Computed values

hydroxylated monoclinic HfO2(-111), with 2.3 terminal OH, 2.3 bridging OH and 2.3 H2O per nm², O atom (bonded to H and C; accepting an H bond from O, donating 2 H bonds to O) of intact adsorbed acetylacetone (enol), coverage 0.76 per nm² / HSE06 ΔSCF on r²SCAN+rVV10 geometries (remark: its lab check passed, but had no case like this; at best metastable, as a reacted form is lower) / O 1s binding energy (referenced to the vacuum level of the adsorbate-free surface, calibrated to one measured line) 539.20 eV / O 1s BE shift from the substrate signal 4.47 eV
α-cristobalite SiO2(101) with 4.9 single silanols per nm², surface O atom (bonded to H and Si, and to Al of the adsorbate; 0.1 Å below the adsorbate-free surface's top heavy atom) beside the adsorbed product of the step O-AlEt2* → O-AlHEt* + CH2=CH2 (earlier: AlEt3 monomer binds at O-H and loses Et as C2H6), coverage 0.61 per nm² / PBEsol ΔSCF on r²SCAN+rVV10 geometries (remark: its lab check passed, but had no case like this; the product may have lower forms) / O 1s binding energy (referenced to the vacuum level of the adsorbate-free surface, calibrated to one measured line) 539.86 eV / O 1s BE shift from the substrate signal 1.91 eV